First-principles data

Si<sub>3</sub>CGe<sub>2</sub> [#119], neutral point defect V<sub>Ge</sub>, 30-atom supercell, referenced to the pure elements / DFT-LDA / formation enthalpy 0.23 eV
TiNbCo<sub>4</sub> [#216], neutral point defect V<sub>Ti</sub>, 24-atom supercell, referenced to the pure elements / SevenNet-0 (machine-learned potential) / formation enthalpy 2.72 eV
Ta<sub>3</sub>NbN<sub>4</sub> [#35], neutral point defect V<sub>Nb</sub>, 32-atom supercell, referenced to the pure elements / r²SCAN / formation enthalpy 3.86 eV
ScCdAlO<sub>4</sub> [#160], neutral point defect V<sub>Cd</sub>, 28-atom supercell, referenced to the pure elements / r²SCAN (remark: doubtful: it includes the strain energy of another functional's geometry) / formation enthalpy 5.08 eV